Computed values

Task: estimate the transition-state theory on rev-vdW-DF2//r2SCAN+rVV10 result for the etch step (*N)SiF3 + HF(g) + H2O(g) → *NH + H2O(g) + SiF4(g) (HF breaking the last Si-N back bond, with H2O as the proton's relay; once the site has reacted with 2 HF) on amorphous Si3N4 surface with 4.3 F/nm² and 4.3 NH/nm² (initial d(Si-F) = 1.57, 1.57, 1.58 Å and d(Si-N) = 1.68 Å at the reacting Si, 1.68 Å bond broken, cell area 1.16 nm²) (remark: r2SCAN+rVV10 missed its lab check on barriers; a higher saddle may lie on the way; its edge-sharing tetrahedra may be unusually reactive; one patch of a glass that a learned potential made; one site of one small amorphous model; the reference surface relaxed to a lower form; the surface is metastable, as it has a lower form).
Answer: decadic logarithm of the barrier-crossing rate constant in s⁻¹ from the adsorbed state at 25 °C -6.8, decadic logarithm of the barrier-crossing rate constant in s⁻¹ from the adsorbed state at 250 °C 0.3 and decadic logarithm of the barrier-crossing rate constant in s⁻¹ from the adsorbed state at 600 °C 4.0

Q: What does r²SCAN give for a cadmium dopant on a hafnium site (CdHf) in baddeleyite-type HfO2 (defect charge of 0) (remark: such values missed their lab check, which had only other elements)?
A: The initial-state Hf 4f core-level shift ΔEB with respect to the perfect crystal for the atom at 5.4 Å from the defect centre is 0.24 eV.

Task: estimate the HSE06 result for the complex formed by a hafnium dopant on an aluminum site and a carbon dopant on an oxygen site (HfAl–CO) in α-Al2O3 (#167) (charge 0, spin 1/2, about C1 symmetry, nucleus: O with 4 Al at 1.87 to 1.94 Å, 2.83 Å from the atom with the most spin).
Answer: smallest-magnitude principal value of the ¹⁷O hyperfine tensor -3.41 MHz, principal component of A(¹⁷O) with the second-largest magnitude -3.44 MHz, largest-magnitude principal value of the ¹⁷O hyperfine tensor -9.55 MHz and A_iso^core(¹⁷O) 1.34 MHz

Task: estimate the RPBE result for a single Ru adatom on a pseudomorphic Ru monolayer on W(110) (remark: not checked against measurements; a lower route may have been missed; it may sink or react before it hops; probably depends on the cell's size; the clean slab's structure differs between functionals; the added element's arrangement is assumed).
Answer: lowest hopping diffusion barrier 1.120 eV

Q: What does harmonic transition-state theory on RPBE//rev-vdW-DF2 give for the reaction Cu(hfac)(cod)* → Cu(CF3C(O)CC(CF3)O)(cod)* + H* on Al-terminated θ-CuAl2(001) precovered with 13.7 H per nm² (1.83 nm² cell, cod: 1,5-cyclooctadiene, hfac: hexafluoroacetylacetonate) (remark: the surface itself rearranges; the layer rearranges into a higher form than its reference, and a lower one may exist; an adsorbed state may be short-lived; it may split as it lands; may include a further rebuilding of the surface; may be too fast, as any rise to the separated fragments isn't counted)?
A: The lg(k_fwd/s⁻¹) at 200 °C is -24.9, the lg(k_fwd/s⁻¹) at 300 °C is -18.4 and the lg(k_fwd/s⁻¹) at 400 °C is -13.8.

Q: What does RPBE-D3//r2SCAN+rVV10 give for trisilylamine adsorbed on fluorinated bixbyite In2O3(111), with 3.4 bridging F per nm² (coverage 0.56 per nm², reacted: split into Si3NH8 (on O) and H (on O), 1 Si-H bond opened) (remark: not checked against measurements; electrons probably enter the slab's conduction band, so it's sensitive to the cell and method; other products may be lower)?
A: The reactive adsorption energy from the gas (negative if exothermic) is -2.20 eV.

Task: estimate the harmonic transition-state theory on rev-vdW-DF2 result for the reaction Ir(CH2CHCH2)(CO)3* → Ir(CH2CHCH2)(CO)2* + CO* on Ir(111) precovered with 5.6 CO per nm² (1.61 nm² cell) (remark: this method missed its lab check on clean surfaces' barriers; the barrier may be far too high, as the path may not begin at the reactant's lowest pose; may be too fast, as any rise to the separated fragments isn't counted).
Answer: common logarithm of the reaction probability per surface collision from the gas phase at 300 °C, layer blocking not included 0.0

Task: estimate the PBEsol on r2SCAN geometries result for iridium at an interstitial site (Ir_{i}) in tetragonal Ti2CN (#141) (ordered phase of the alloy) (remark: not checked against measurements).
Answer: solution energy of Ir relative to bulk Ir 9.75 eV